First-principles data

At the DFT-r2SCAN level, F$_{i}$-H$_{i}$ in quartz (silicon dioxide) in No. 154 (q = 0) (remark: such values missed their lab check; the frozen core may make Si's shifts 10 to 20% too large) shows an initial-state Si 2p binding-energy shift from the perfect crystal (one atom 0.6 Å from the defect's centre) of 0.17 eV, an initial-state Si 2p binding-energy shift from the perfect crystal (one atom 3.3 Å from the defect's centre) of 0.11 eV, an initial-state Si 2p binding-energy shift from the perfect crystal (one atom 3.5 Å from the defect's centre) of -0.19 eV, an initial-state Si 2p binding-energy shift from the perfect crystal (one atom 4.0 Å from the defect's centre) of 0.21 eV, an initial-state Si 2p binding-energy shift from the perfect crystal (one atom 4.7 Å from the defect's centre) of 0.18 eV and an initial-state Si 2p binding-energy shift from the perfect crystal (one atom 4.9 Å from the defect's centre) of -0.10 eV.